Formula	Symmetry	Theory	Result
CsBiCuF$_6$	P1, no. 1	r²SCAN+U	zz component of the Cs electric-field-gradient tensor in its principal axis system 5.05 ×10²¹ V/m²; Cs quadrupolar asymmetry parameter η$_Q$ 0.87; Cs quadrupolar coupling constant C$_Q$ (absolute value) 0.419 MHz; maximum cesium nuclear quadrupole resonance (NQR) frequency 0.083 MHz; zz component of the Bi electric-field-gradient tensor in its principal axis system -22.8 ×10²¹ V/m²; Bi quadrupolar asymmetry parameter η$_Q$ 0.23
BaAcPd2P2	P-3m1	r2SCAN	zz component of the Ba electric-field-gradient tensor in its principal axis system -10.0 ×10²¹ V/m²; Ba quadrupolar asymmetry parameter η$_Q$ 0.00; Ba quadrupolar coupling constant C$_Q$ (absolute value) 57.1 MHz; maximum barium nuclear quadrupole resonance (NQR) frequency 28.6 MHz; zz component of the Ac electric-field-gradient tensor in its principal axis system -8.80 ×10²¹ V/m²; Ac quadrupolar asymmetry parameter η$_Q$ 0.00